According to DFT-r2SCAN, the (10-14) surface of NaY2F7 (space group R-3m) has a surface energy σ of 0.54 J/m².

According to DFT-r2SCAN, a (211)-oriented Mo₆ZnP surface (space group Pm3̄) has a surface energy σ of 2.63 J/m².

At the DFT-r2SCAN level, the (210) surface of TiIrGe (space group F-43m) shows a surface energy σ of 1.64 J/m².

According to DFT-r2SCAN, the (110) surface of PdF2 (space group Pa-3) (remark: may be polar) has a surface energy σ of 0.84 J/m².

According to DFT-r2SCAN, the (11-21) surface of ThFe5 (space group P6/mmm) has a surface energy σ of 1.95 J/m².

According to DFT-r2SCAN, the (01-15) surface of LaYI2Cl4 (space group R32) has a surface energy σ of 0.09 J/m².

At the DFT-r2SCAN level, a (310)-oriented Co₇Al₃ surface (space group C2/m) shows a surface energy σ of 2.46 J/m².

At the r²SCAN+rVV10 level, a (201̄)-oriented AlPoI surface (space group P2₁/c) shows a surface energy σ of 0.19 J/m².

According to DFT-r2SCAN, a (101)-oriented LiTiTa₃N₅ surface (space group Pmm2) has a surface energy σ of 2.20 J/m².

According to DFT-r2SCAN, a (001)-oriented Ni₂TlPb₂Bi₄ surface (space group Pmn2₁) (spin-paired calculation) has a surface energy σ of 0.13 J/m².

At the DFT-r2SCAN level, a (102̄)-oriented Li₃CuGa₄Si₈O₂₄ surface (space group C2) shows a surface energy σ of 1.33 J/m².

At the DFT-r2SCAN level, the (310) surface of Mn3ZnC (space group Pm-3m) shows a surface energy σ of 1.95 J/m².